DFT results

## orthorhombic Ge5SnSe4Te2 (Pmm2)
rMS-RPBEl results
reflectance (589 nm): 57.79 %
refractive index at 589 nm: 4.355
extinction coefficient k at 589 nm: 3.549
refractive index at 193 nm: 0.786
extinction coefficient k at 193 nm: 2.092

## tetragonal Cu2FeMgN (P4/mmm)
DFT (r2SCAN) results
reflectance (589 nm): 42.49 %
refractive index at 589 nm: 2.150
extinction coefficient k at 589 nm: 2.243
refractive index at 193 nm: 1.387
extinction coefficient k at 193 nm: 1.576